DFT results

Formula	Symmetry	System	Method	Remark	Result
NaTmTe2	R-3m	(10-17) surface	r2SCAN+rVV10	-	surface energy 0.5 J m-2
bcc molybdenum	-	single indium impurity atom	DFT (r2SCAN)	-	E<sub>sol</sub>(In_Mo) 0.89 eV; Mo-site substitutional solution enthalpy of In at solute saturation 0.97 eV; relaxation volume of In on the Mo site 3.8 Å³
Ta<sub>2</sub>MoTe<sub>6</sub>	C2/m	-	r2SCAN+D4	-	non-dispersion part of the exfoliation energy 5.5 meV/Å^2
SrPd<sub>2</sub>Al	Pnma	-	DFT (r2SCAN)	-	total magnetic moment per atom 0.0 μB/atom
Zr<sub>2</sub>PtAl<sub>3</sub>	R-3m	-	DFT (r2SCAN)	-	K<sub>0</sub> 146 GPa
alpha′-NaV<sub>2</sub>O<sub>5</sub>	-	-	r2SCAN+U	-	largest atomic magnetic moment 0.39 μB; magnetization 0.00 T; FM stabilisation energy against the most favourable competing order -8 meV per magnetic atom
Ta<sub>8</sub>Pd<sub>40</sub>Au<sub>16</sub>B	Pmmm	ISPIN = 1	DFT (r2SCAN)	-	atomic volume 16 Å3/atom
LiNbO3-type zinc metatitanate	R3c	Lu<sub>Ti</sub>	the study of a defect (r2SCAN, against HSE06's band edges, with one trapped carrier's self-interaction removed)	-	E<sub>form</sub> (mid-gap Fermi level, growth conditions favoring the defect) 0.81 eV
Nb<sub>4</sub>VO<sub>12</sub>	P1	-	r2SCAN+U	-	E<sub>f</sub> -2.9 eV/atom
ScInN<sub>2</sub>(100) surface	Pmma	-	G0W0@r2SCAN, with the vacuum from r2SCAN	-	E<sub>vac</sub> − E<sub>CBM</sub> (G0W0, most stable face) 3.25 eV; ionisation energy of the most stable surface (G₀W₀) 5.12 eV
LiHf<sub>2</sub>Al<sub>5</sub>	Pbam	-	DFT (r2SCAN)	-	transport spin polarisation P<sub>t</sub> (negative for minority spin) 0.00 %; lowest intraband plasma frequency over all polarization directions 4.83 eV; maximum plasma frequency over all directions 5.09 eV; electron mean free path–resistivity product λρ_0 16.8 10⁻¹⁶ Ω m²; minimum ρλ over the transport axes 15.4 10⁻¹⁶ Ω m²; resistivity scaling figure of merit ρ<sub>0</sub> × λ (worst axis) 17.9 10⁻¹⁶ Ω m²
Fe<sub>5</sub>Ni<sub>6</sub>Si	Pmmm	-	DFT (r2SCAN)	-	G-modulus 86 GPa; Young's modulus 225 GPa
ZnBe3Se4	P-43m	-	r2SCAN+U, scaled to measurement	-	r²SCAN+U emission energy E<sub>em</sub> of Mn²⁺ 2.11 eV
Sr<sub>6</sub>P<sub>3</sub>N	R-3	-	DFT (r2SCAN)	-	atomic volume 32 Å3/atom
Ru<sub>2</sub>Be<sub>2</sub>Al	P4/mbm	-	DFT (r2SCAN)	-	largest atomic magnetic moment 0.38 μB; magnetization 0.00 T; abs((N_↑ − N_↓)/(N_↑ + N_↓)) at E<sub>F</sub> 0.00 %; FM stabilisation energy against the most favourable competing order -11 meV per magnetic atom
HgZnS<sub>2</sub>	R3m	-	DFT (r2SCAN)	-	E<sub>f</sub> -0.6 eV/atom
CeCoGe	P4/nmm	-	DFT (r2SCAN)	-	crystal density 7.68 g/cm^3; ΔE vs. competing phases 9 meV/atom; energy of cohesion 4.78 eV/atom; DOS(E<sub>F</sub>) 1.23 per eV per atom
Ce<sub>2</sub>Co<sub>15</sub>Ga<sub>2</sub>(21-31) surface	R-3m	-	DFT (r2SCAN)	-	surface energy 2.0 J m-2
Mn4FeGa	Immm	-	r2SCAN+rVV10	-	K<sub>0</sub> 100 GPa
RuIr<sub>3</sub>	I4/mmm	-	DFT (r2SCAN)	-	crystal density 20.07 g/cm^3; ΔE vs. competing phases 4 meV/atom; energy of cohesion 6.95 eV/atom; DOS(E<sub>F</sub>) 0.83 per eV per atom
Sr<sub>3</sub>P<sub>3</sub>N<sub>7</sub>	P2/c	-	hybrid DFT (HSE06)	-	computed electronic band gap 4.5 eV
Nd<sub>2</sub>MgSnO<sub>6</sub>	P2<sub>1</sub>/c	-	hybrid DFT (HSE06)	4f levels left out	computed electronic band gap 5.9 eV
Ta<sub>3</sub>Rh(210) surface	Pm-3n	-	DFT-PBEsol	-	vacuum work function 4.3 eV
Nb<sub>3</sub>NiSi<sub>3</sub>	C2/m	-	DFT-PBEsol	-	K<sub>0</sub> 209 GPa
ZrTaN<sub>3</sub>	Pnma	-	G0W0 with spin-orbit coupling	-	computed electronic band gap 0.4 eV
MgHg<sub>4</sub>Te<sub>5</sub>(10-10) surface	P3m1	-	r2SCAN+rVV10	-	surface energy 0.3 J m-2
FeNbTe<sub>3</sub>	P2<sub>1</sub>/m	-	DFT (r2SCAN)	-	E<sub>f</sub> -0.4 eV/atom
Ra2CuScO4	P4/mmm	(102) surface	DFT (r2SCAN)	-	surface energy 1.0 J m-2
Sr<sub>2</sub>Pt<sub>4</sub>Si<sub>2</sub>As(114) surface	I-4m2	-	DFT (r2SCAN)	-	vacuum work function 3.9 eV
Ga<sub>2</sub>SbTe<sub>3</sub>	Immm	-	r2SCAN+rVV10	-	crystal density 6.52 g/cm^3; ΔE vs. competing phases 168 meV/atom; energy of cohesion 2.88 eV/atom; DOS(E<sub>F</sub>) 0.45 per eV per atom
Y8Sc7CrO24	P-1	(021) surface	DFT (r2SCAN)	-	E<sub>vac</sub> − E<sub>VBM</sub> 4.9 eV
TlAsO<sub>2</sub>	Pbcm	-	DFT (r2SCAN)	-	atomic volume 19 Å3/atom